Simulation summary

| compound | theory | remark | log10 of the desorption rate constant in s⁻¹ (200 °C) | log10 of the desorption rate constant in s⁻¹ (300 °C) | log10 of the desorption rate constant in s⁻¹ (400 °C) |
|---|---|---|---|---|---|
| Al(C2H5)2(EtCp) adsorbed on Al-terminated NiAl(100) | detailed balance with unit sticking on rev-vdW-DF2 | this method missed its lab check on binding energies; an adsorbate's ring lies on the surface, and has nearly left its metal; some starts fell apart, so it may be short-lived | -10.7 | -5.2 | -1.4 |
| AlH2I on aluminum-terminated D0₂₃-structured ZrAl3(110) | detailed balance with unit sticking on RPBE//rev-vdW-DF2 | the same calculation in rev-vdW-DF2 missed its lab check on binding energies | -0.7 | 2.4 | 4.6 |